We ran r2SCAN ΔSCF on r2SCAN+rVV10 geometries on a surface Al atom (bonded to 3 O, and to O of the adsorbate; 0.5 Å above the adsorbate-free surface's top heavy atom) beside intact adsorbed hexafluoroacetylacetone (enol) on bare α-Al2O3(0001) (coverage 0.73 per nm²) (remark: its lab check passed, but had no case like this; its calibration, in a metal, may not carry over; at best metastable, as a reacted form is lower; a bond of the surface opens) and found that its core-level Al 2p3/2 binding energy (from the vacuum level of the adsorbate-free surface, calibrated to one measured line) is 79.04 eV.